Simulation summary

- cyclic C(C(CH2)2)CCHC(CH3)CHCH adsorbed on Ru(10-15): RPBE//rev-vdW-DF2 (remark: the same calculation in rev-vdW-DF2 missed its lab check) ΔEf [CH4(g)/H2(g) reference] 10.90 eV
- BN/Mo(110): RPBE//rev-vdW-DF2 (remark: the same calculation in rev-vdW-DF2 missed its lab check) E_f [BH3(g)/NH3(g)/H2(g) reference] -1.76 eV